Computed values

crystal & symmetry & theory & result \\
\hline
RbBi$_{2}$Cl$_{7}$ & Cmmm, No. 65 & r2SCAN+rVV10 & hole eff. mass (c direction) 0.47 m₀; effective mass of holes in the a direction 0.69 m₀; hole effective mass along the b axis 0.72 m₀ \\
LiBaNdS3 & Pnma & r2SCAN+rVV10 & effective mass of holes in the a direction 1.3 m₀; hole eff. mass (c direction) 1.4 m₀; hole effective mass along the b axis 1.7 m₀ \\
BaSrCaWO$_{6}$ & P222, No. 16 & r²SCAN & hole effective mass along the b axis 3.0 m₀; effective mass of holes in the a direction 3.2 m₀; hole eff. mass (c direction) 6.0 m₀ \\
Rb$_{2}$BiSbO$_{4}$ & C2, No. 5 & r²SCAN & effective mass of holes at 13° to the c-axis 1.0 m₀; hole effective mass along the b axis 5.3 m₀; hole effective mass m$_{h}$* at 13° from the (100) normal 9.3 m₀ \\
CsLiCrO$_{4}$ (cesium lithium chromate) & P2$_{1}$/c, No. 14 & r²SCAN & hole effective mass along the b axis 7.5 m₀; hole eff. mass (c direction) 13 m₀; effective mass of holes normal to the (100) plane 36 m₀ \\
Rb$_{2}$K$_{2}$O(NO$_{2}$)$_{2}$ & Immm, No. 71 & r²SCAN & effective mass of holes in the a direction 0.71 m₀; hole effective mass along the b axis 16 m₀ \\
olivine-type Ca$_{2}$GeS$_{4}$ & - & r2SCAN+rVV10 & hole effective mass along the b axis 1.0 m₀; hole eff. mass (c direction) 3.3 m₀; effective mass of holes in the a direction 4.6 m₀ \\
C$_{2}$H$_{6}$N$_{2}$O & P2$_{1}$/c, No. 14 & r2SCAN+rVV10 & hole effective mass along the b axis 1.9 m₀; hole mass 2° off [101] 11 m₀; hole effective mass m$_{h}$* at 22° from the (100) normal 15 m₀ \\
V$_{2}$(PO$_{4}$)$_{3}$ & P-1, No. 2 & r2SCAN+U & hole mass 15° off [1−10] 16 m₀; hole mass 14° off [01−1] 33 m₀ \\
C$_{10}$H$_{5}$ClF$_{2}$N$_{2}$OS & P-1, No. 2 & r2SCAN+rVV10 & hole effective mass along the b axis 2.0 m₀ \\
mullite-type NdMn$_{2}$O$_{5}$ & - & r2SCAN+U & hole eff. mass (c direction) 4.8 m₀; effective mass of holes in the a direction 4.8 m₀ \\
BaMoN3 & C2/m & r²SCAN & hole mass 13° off [10−1] 1.6 m₀; hole effective mass along the b axis 2.0 m₀; hole mass 27° off [101] 3.0 m₀ \\
SrGa$_{4}$O$_{7}$ & Pmn2$_{1}$, No. 31 & r²SCAN & hole eff. mass (c direction) 2.1 m₀; effective mass of holes in the a direction 21 m₀ \\
K$_{2}$CuP$_{4}$O$_{12}$ & Cc, No. 9 & r²SCAN & hole mass 14° off [101] 41 m₀ \\
TlBa2O3Br & P4/nmm & r²SCAN & ab-plane hole mass 0.52 m₀ \\
MnZr(BO$_{3}$)$_{2}$ & R-3, No. 148 & r2SCAN+U & ab-plane hole mass 3.5 m₀; hole eff. mass (c direction) 4.8 m₀ \\